Simulation summary

G0W0 from r2SCAN, with r2SCAN's spin-orbit correction run on Be3Ga8GeSi2B2As16 (space group P-4), light: sun, lifetime: 1, gap: G0W0, bands: semilocal finished: calculated band gap Eg in the photovoltaic cell = 1.65 eV